When a Zn atom (with a share of the trapped electrons; neighbours O at 1.97 and 2.07 Å; H at 2.02 Å; nearest metal In at 2.75 Å; 1.91 Å from the defect) at an O vacancy holding one H (charge -1; as H on metal; the missing O was bonded to 1 Ga and 2 Zn; nearest metals Ga at 1.7 Å, Zn at 1.9 Å, Zn at 2.1 Å, Ga at 3.2 Å and Ga at 3.6 Å) in amorphous InGaZnO4 is calculated with r²SCAN (remark: such values missed their lab check; a learned potential made the glass; it may ionize in a larger cell; metals trap two of the electrons, and in HSE06 such forms are almost never as stable as charge +1), the C_Q (e²qQ/h) of ⁶⁷Zn is 24.6 MHz and the quadrupole asymmetry parameter η is 0.83.